Simulation summary

Compound & Space group & Method & Result \\
\hline
Ni$_2$ZnO$_4$ & #74 & DFT (PBEsol) & theoretical density 6.024 g/cm³; mean NN distance 1.918 angstrom; lattice parameter along the a axis 5.717 angstrom; length of lattice vector b 5.763 angstrom; lattice parameter c 8.258 angstrom; mean Ni-site bond distance (CN = 6) 1.938 angstrom \\
In2NbSbO8 & Cm & DFT (r2SCAN) & theoretical density 5.573 g/cm³; mean NN distance 1.955 angstrom; lattice parameter along the a axis 13.15 angstrom; length of lattice vector b 3.919 angstrom; lattice parameter c 6.917 angstrom; angle β between the conventional lattice vectors a and c 106.9 degrees \\